Computed values

| Crystal | System | Theory | Remark | Result |
|---|---|---|---|---|
| (101)-oriented α-cristobalite SiO2 with a single-silanol surface concentration of 4.9 × 10¹⁴ cm⁻² | surface O atom (bonded to H and Si, and to Hf of the adsorbate; level with the adsorbate-free surface's top heavy atom) beside the adsorbed product of the step O-HfBr3* + NH3 → O-HfBr2(NH2)* + HBr (earlier: HfBr4 binds at O-H and loses Br as HBr), coverage 0.61 × 10¹⁴ cm⁻² | HSE06 ΔSCF on r²SCAN+rVV10 geometries | its lab check passed, but had no case like this; the product may have lower forms | binding energy Eb of the oxygen 1s level with respect to the vacuum level of the surface without adsorbates (calibrated to one measured line) 539.53 eV; O 1s binding energy shift relative to the substrate peak 1.58 eV |
| bare α-Al2O3(0001) | surface O atom (bonded to 3 Al, and to Zn of the adsorbate; 0.1 Å below the adsorbate-free surface's top heavy atom; one of 2 alike) beside reacted ZnMe2 (split into CH3Zn (on O) and CH3 (on Al)), coverage 0.73 per nm² | HSE06 ΔSCF on r²SCAN+rVV10 geometries | its lab check passed, but had no case like this; other products may be lower | binding energy Eb of the oxygen 1s level with respect to the vacuum level of the surface without adsorbates (calibrated to one measured line) 535.34 eV; O 1s binding energy shift relative to the substrate peak 0.10 eV |
| hydroxylated (-111) facet of m-HfO2 bearing 2.3 terminal and 2.3 bridging OH groups plus 2.3 adsorbed H2O per nm² | surface O atom (bonded to 3 Hf; 1.7 Å below the surface's top heavy atom; one of 6 alike) | PBEsol ΔSCF on r²SCAN+rVV10 geometries | its lab check passed, but had no case like this | EB(O 1s) (E_vac = 0, calibrated to one experimental line) 534.56 eV; O 1s binding energy shift relative to the substrate peak -0.32 eV |